First-principles data

W₂OsB₂ (Pnnm, orthorhombic); r²SCAN+rVV10; V/N 11 Å³ per atom